formula	symmetry	case	theory	remark	quadrupole coupling constant e²qQ/h of ⁷⁵As [MHz]	asymmetry of the EFG tensor	net unpaired spin inside the atomic Voronoi polyhedron [electrons]	s contribution to the site's PAW-sphere spin magnetisation [electrons]	spin-up minus spin-down p occupation in the atom's PAW sphere [electrons]	d-orbital spin population in the atom's PAW sphere [electrons]
zinc-blende AsGa	F-43m	V_Ga–B_Ga pair, charge 0, spin 3/2, about Cs symmetry, nucleus: As with 3 Ga at 2.46 Å, 3.89 Å from the atom with the most spin, mean of 2 alike	HSE06	the ground state is unsure	53.3	0.18	0.359	0.023	0.179	0.001